formula & case & theory & remark & result \\
\hline
amorphous In-Zn oxide (In:Zn = 1:5) & Zn atom (neighbours O at 1.91, 1.97, 2.00 and 2.04 Å; nearest metal Zn at 2.66 Å), defect-free, quenched sample 4 & LAK ΔSCF on r²SCAN geometries & not checked against measurements; a learned potential made the glass & Zn 2p core-level shift (CLS) from the mean Zn binding energy in the pristine film -0.11 eV \\
transition state of the gas-phase protolysis Ir(hfac)(CO)2 + HCl → IrCl(CO)2 + Hhfac & singlet path; Hhfac: hexafluoroacetylacetone (enol), hfac: hexafluoroacetylacetonate & ωB97X-D3(BJ) & - & length of the breaking Ir–O bond 2.07 Å; Mayer bond order of the breaking Ir–O bond 0.46; length of the breaking H–Cl bond 1.31 Å; Mayer bond order of the breaking H–Cl bond 0.89; interatomic distance R(Ir-Cl) of the incipient bond 2.53 Å; Mayer bond order of the incipient Ir···Cl bond 0.39 \\